Calculated properties

[r2SCAN] monoclinic Zr2Pd2SnGe [Pm], 119Sn Mössbauer resonance: mean IS (vs. CaSnO3 or SnO2) = 1.56 mm/s
[r²SCAN+rVV10] monoclinic C12H12N4S2 [P21/c]: S 3p electron count per atom (filled states) = 3.9, DOS-weighted average of E − E_VBM over occupied S 3p states = -2.63 eV
[r2SCAN] tetragonal Rb3RuOF5 [I4mm]: F 2p electron count per atom (filled states) = 5.7, DOS-weighted average of E − E_VBM over occupied F 2p states = -4.85 eV
[r²SCAN+rVV10] monoclinic BaInSe2 [P21/c]: average atomic basin volume of barium from Bader analysis = 28.4 Å³, average atomic basin volume of indium from Bader analysis = 26.5 Å³, average atomic basin volume of selenium from Bader analysis = 39.7 Å³